Calculations on the reaction 4 Zn(C2H5)2(g) + MoCl4(g) → Mo(s) + 4 Zn(C2H5)Cl(g) + 4 C2H4(g) + 2 H2(g) with CCSD(T) with measured sublimation enthalpies yield a reaction enthalpy at 298 K of -1.59 eV.
Calculations on the reaction 1/3 Ru3(CO)12(g) + 4 N2O(g) → Ru(s) + 4 CO2(g) + 4 N2(g) with ωB97M(2) with measured sublimation enthalpies (remark: the same calculation in ωB97M-V missed its lab check) yield a reaction enthalpy at 298 K of -12.68 eV.
Calculations on the reaction Rh(acac)3(g) + 9 HCHO(g) → Rh(s) + 9/2 C2H4(g) + 15 CO(g) + 21/2 H2(g) (acac: acetylacetonate) with ωB97M-V with measured sublimation enthalpies (remark: this method missed its lab check) yield a reaction enthalpy at 298 K of 7.06 eV.
Calculations on the reaction IrH(CO)4(g) + 9/4 O2(g) → Ir(s) + 4 CO2(g) + 1/2 H2O(g) with ωB97M-V with measured sublimation enthalpies (remark: this method missed its lab check) yield a reaction enthalpy at 298 K of -11.28 eV.